Computed values

the gas-phase dissociative electron attachment e⁻ + Mo(NH2)2 → Mo(NH2)⁻ + NH2 | r2SCAN-D4//ωB97X-D3(BJ) (remark: not checked against measurements) | thermochemical threshold at 0 K 3.08 eV
Cl⁺ fragment ion production via e⁻ + CuCl(OH) → Cu(OH) + Cl⁺ + 2e⁻ in the gas phase | ωB97M-V//ωB97X-D3(BJ) (remark: not checked against measurements; the double hybrid and the other functionals disagree) | thermochemical threshold at 0 K 16.09 eV